Calculated properties

formula & case & method & remark & monolayer thickness d between the uppermost atoms of the uncoated substrate and of the molecules, neglecting H [angstrom] \\
\hline
bare Mo(110) & ordered monolayer of the alcohol C8H18O (R-OH → RO* + ½ H2, R = octyl), 4.77 molecules per nm², 1 per cell & rev-vdW-DF2 & this kind of calculation missed its lab check & 10.0 \\